DFT results

At the B1WC level, Ag₃AlGa₂S₆ [P31c] (+2.4% uniaxial strain along [11-20], other dimensions held) shows a computed minimum direct band gap of 2.223 eV.